- S3ScY (space group Pnma, orthorhombic), tin-on-scandium substitution: the study of a defect in HSE06 (with r2SCAN's lattice and size correction) HSE06 depth of the Sn donor level below the CBM 1.02 eV, defect acceptor charge transition level (CTL) relative to E_V from the HSE06 hybrid functional 1.78 eV, distance of the deepest charge transition level from the closer band edge, calculated with HSE06 1.02 eV
- InSbO3 (space group Pnma), Sn on In's site: the study of a defect in HSE06 (in r2SCAN's lattice) HSE06 depth of the Sn donor level below the CBM 0.49 eV, defect acceptor charge transition level (CTL) relative to E_V from the HSE06 hybrid functional 2.86 eV, distance of the deepest charge transition level from the closer band edge, calculated with HSE06 0.49 eV
- Mg3N3Sc (space group P6_3/mmc, hexagonal), tin-on-scandium substitution: the study of a defect in HSE06 (with r2SCAN's lattice and size correction) HSE06 depth of the Sn donor level below the CBM 0.46 eV, defect acceptor charge transition level (CTL) relative to E_V from the HSE06 hybrid functional 2.72 eV, distance of the deepest charge transition level from the closer band edge, calculated with HSE06 0.46 eV